DFT results

formula; symmetry; method; remark; log moment slope with log volume; hydrostatic bulk modulus [GPa]
Sr₂MnPt₄Sn₃; P4̄m2; r²SCAN; -; 0.31; 94.6
Co3Sn2; R-3m; r²SCAN; -; 0.72; 109
Hf₂Co₂In; P4/mbm; r²SCAN; -; 1.34; 130
SrCo₂GaN; Cmcm; r²SCAN; -; 1.71; 96.5
FeCo₄Ga₃; R3̄m; r²SCAN; -; 1.10; 179
L12-ordered NiPt₃; -; r²SCAN; -; 0.92; 253
MgFeRu₄Ga₂; P4/mmm; r²SCAN; -; 0.98; 202
CuMn₃O₈; R3̄m; r2SCAN+U+rVV10; -; 0.11; 46.8
La3NiGe3; C2/m; r²SCAN; -; 0.12; 68.0
C15 PrFe₂; Fd3̄m; r²SCAN; 4f moments left out; 0.80; 88.8
FeV₃S₆; P6₃22; r²SCAN; -; 3.43; 58.6
Cr₄ZnGeC₂; P6̄m2; r²SCAN; -; 1.36; 122
Y4Mg3Co2; P2/m; r²SCAN; -; 1.01; 46.9
Sc6Au2CO; Fm-3m; r²SCAN; -; 2.96; 116
MoFe₂Ni; P4/mmm; r²SCAN; -; 2.35; 194
Zr₂Co₂Cu; Immm; r²SCAN; -; 3.34; 145
YHfFe4; F-43m; r²SCAN; -; 0.96; 126
VRh₂Pt; P4/mmm; r²SCAN; -; 4.93; 266
Ba₂FeSnO₆; Fm3̄m; r2SCAN+U; -; 0.26; 147
V₂WGe₆; C222; r²SCAN; -; 4.34; 149
Sr₂MnO₃S; P4/nmm; r²SCAN; -; 0.41; 91.3
Sc6In5Al; Cmmm; r²SCAN; -; 0.56; 73.5
Mn₃Co₂RuAs₃; Amm2; r²SCAN; -; 1.19; 129
VNi8; I4/mmm; r²SCAN; -; 2.46; 225